Compound	Space group	Case	Functional	Remark	Maximum zone-center phonon frequency (no LO-TO splitting) [cm^-1]
Al2TeSe	P-6m2	-	rVV10	without LO-TO splitting	431
RhAu	I4_1/amd	lattice fixed to that of RhPt	HISS	without LO-TO splitting	246
Y2ZnIn	P4/mmm	[001] axis strained uniaxially by -1.2%	hybrid DFT (HSE06)	without LO-TO splitting	160
Nb4W3Al	Pmmm	-	DFT (PBEsol)	without LO-TO splitting	347
Mg2LaCdP3	P6_3/mmc	-	hybrid DFT (HSE06)	without LO-TO splitting	413
Sc2SnAs	R-3m	-	hybrid DFT (HSE06)	without LO-TO splitting	274
antifluorite Be2Si	-	-	HISS	without LO-TO splitting	452
1T-SiTe2	P-3m1	+1% uniaxial strain along [11-20]	BEEF-vdW	without LO-TO splitting	297
PtPdTe3S	P3m1	-	HSE06+D3(BJ)	without LO-TO splitting	275
Be2SnGeP4	I-4	(001)-plane biaxial strain: -1%	DFT (PBEsol)	without LO-TO splitting	627
RhCu8	I4/mmm	-	DFT (r2SCAN)	without LO-TO splitting	240
ScAl4Sb5	I-4	-	hybrid DFT (HSE06)	without LO-TO splitting	307